DFT results

1. InAlO3 (Cm, monoclinic): PBE+D3(BJ) (remark: doubtful) harmonic mean of the directional hole effective masses 3.075 m₀
2. Cd2MgSeTe2 (P3m1, trigonal): DFT (PBEsol) harmonic mean of the directional hole effective masses 0.237 m₀
3. NaAgLi2H8N4 (C2, monoclinic): DFT (PBEsol) harmonic mean of the directional hole effective masses 1.775 m₀, highest Gamma-point phonon wavenumber of the calculated cell 3367 cm⁻¹
4. AgAlTe2 (Fdd2, orthorhombic): r2SCAN meta-GGA harmonic mean of the directional hole effective masses 0.311 m₀
5. LuGaO3 (R3c, rhombohedral): DFT (PBE) (remark: doubtful) harmonic mean of the directional hole effective masses 6.602 m₀
6. Ge2CO2 (I-4m2, tetragonal), nanosheet, 4 monolayers: LAK (remark: doubtful) harmonic mean of the directional hole effective masses 0.643 m₀
7. In4Se3S (Cm): r²SCAN+D3(BJ) harmonic mean of the directional hole effective masses 0.257 m₀
8. SnGe2SeTe2 (P3m1, trigonal): r2SCAN meta-GGA (remark: doubtful) harmonic mean of the directional hole effective masses 0.118 m₀
9. vacancy-ordered double perovskite Rb2PdCl6: DFT-LDA (remark: doubtful) harmonic mean of the directional hole effective masses 1.200 m₀
10. YInAlGaO6 (R3, rhombohedral): DFT (PBE) harmonic mean of the directional hole effective masses 2.197 m₀
11. YGaO3 (R-3c, rhombohedral): DFT (PBEsol) harmonic mean of the directional hole effective masses 1.253 m₀, highest Gamma-point phonon wavenumber of the calculated cell 705.3 cm⁻¹
12. Al5GaP2As3Sb (Cm): SCAN harmonic mean of the directional hole effective masses 0.300 m₀
13. SiO2 (P6222): r2SCAN meta-GGA (remark: doubtful) harmonic mean of the directional hole effective masses 2.768 m₀
14. Zn3GaAlN4 (Cc, monoclinic): DFT-LDA harmonic mean of the directional hole effective masses 1.051 m₀
15. BeCdSn2P4 (I-4): PBE+D3(BJ) harmonic mean of the directional hole effective masses 0.166 m₀
16. cubic CsPbI3: DFT (PBE) harmonic mean of the directional hole effective masses 0.155 m₀